According to r²SCAN+rVV10, W$_{4}$Te$_{7}$Se (P6$_{3}$mc) has a magnetic moment per atom of 0.0 μB per atom.
According to r2SCAN meta-GGA, LuPSe (Pnma) has a magnetic moment per atom of 0.0 μB per atom.
According to r2SCAN meta-GGA, CaNi5 (Cmcm) has a magnetic moment per atom of 0.5 μB per atom.
At the r2SCAN meta-GGA level, Ni$_{4}$PdPtIr$_{2}$O$_{16}$ (Cmm2) shows a magnetic moment per atom of 0.3 μB per atom.
At the r²SCAN+rVV10 level, Ca$_{3}$CdSe$_{4}$ (I4/mmm) shows a magnetic moment per atom of 0.0 μB per atom.
At the r2SCAN meta-GGA level, TaNbB$_{4}$ (P6/mmm) shows a magnetic moment per atom of 0.0 μB per atom.
According to r2SCAN meta-GGA, Hf$_{4}$Fe$_{4}$Ge$_{7}$ (I4/mmm) has a magnetic moment per atom of 0.0 μB per atom.
According to r2SCAN meta-GGA, TaOsAlGe (P4/nmm) has a magnetic moment per atom of 0.0 μB per atom.
At the rev-vdW-DF2 level, Sc$_{2}$RhTe$_{6}$ (P$\bar{3}$1m) shows a magnetic moment per atom of 0.0 μB per atom.
According to r2SCAN meta-GGA, Ca$_{4}$SnSe$_{2}$S$_{3}$ (P4/nmm) has a magnetic moment per atom of 0.0 μB per atom.
According to r2SCAN meta-GGA, Ba2CdSeO6 (Fm-3m) has a magnetic moment per atom of 0.0 μB per atom.
According to DFT (PBEsol), Ru$_{9}$Al$_{7}$ (Pm$\bar{3}$m) has a magnetic moment per atom of 0.0 μB per atom.
At the r2SCAN meta-GGA level, La$_{2}$YPt$_{2}$ (R$\bar{3}$) shows a magnetic moment per atom of 0.0 μB per atom.
According to HSE06 hybrid DFT, Ac2AlTiO5N (I4mm) has a magnetic moment per atom of 0.0 μB per atom.
At the r2SCAN meta-GGA level, LaYSiPoO$_{4}$ (Pbcm) shows a magnetic moment per atom of 0.0 μB per atom.
At the r²SCAN+rVV10 level, RbZr$_{4}$Cl$_{5}$ (P2$_{1}$/m) shows a magnetic moment per atom of 0.0 μB per atom.